Crystal  Symmetry  Case  Theory  Remark  Result
AgAlCd2Te4  I-42m  under biaxial strain of -1.5% in the (001) plane  TM  -  average volume per atom 31.8 Å3/atom
Pt2Si2TiZr  P-4m2  -  LDA  without LO-TO splitting  highest phonon wavenumber at q = 0 (without LO–TO splitting) 357 cm-1
LiNSeSr2  P4/mmm  with the lattice vectors of LiSr2NTe  HSE06  -  theoretical lowest direct band-gap energy E_dir 1.192 eV
Sc3CuRh2Ga3  P-62m  -  MS2  -  DOS within ~0.2 eV of EF 0.598 states/eV per atom